* NaCuCrCl6 [C2]: r²SCAN+U shortest Cr–Cl bond length 2.31 angstrom, shortest Cu–Cl bond length 2.32 angstrom, shortest Na–Cl bond length 2.76 angstrom
* Y2IrGa8 [P4/mmm]: DFT (r2SCAN) shortest Ir–Ga bond length 2.53 angstrom, shortest Ga–Ga bond length 2.70 angstrom, shortest Y–Ga bond length 2.97 angstrom
* K2BaO2 [P-3m1]: r²SCAN+rVV10 shortest K–O bond length 2.60 angstrom, shortest Ba–O bond length 2.81 angstrom
* TiRhPt3 [C2/m]: DFT (r2SCAN) shortest Ti–Rh bond length 2.61 angstrom, shortest Ti–Pt bond length 2.68 angstrom, shortest Rh–Pt bond length 2.70 angstrom, shortest Pt–Pt bond length 2.71 angstrom
* Ag2ZnGa [Fm-3m]: DFT (r2SCAN) shortest Ag–Ga bond length 2.76 angstrom, shortest Ag–Zn bond length 2.76 angstrom
* Sc2ZrMoO8 [Cmmm]: DFT (r2SCAN) shortest Mo–O bond length 1.91 angstrom, shortest Zr–O bond length 2.03 angstrom, shortest Sc–O bond length 2.04 angstrom
* NaLiGd2F8 [Cmcm]: DFT (r2SCAN) shortest Li–F bond length 1.92 angstrom, shortest Gd–F bond length 2.23 angstrom, shortest Na–F bond length 2.24 angstrom
* Sc6GeP2Te3 [C2/m]: DFT (r2SCAN) shortest Sc–P bond length 2.64 angstrom, shortest Sc–Ge bond length 2.70 angstrom, shortest Sc–Te bond length 2.95 angstrom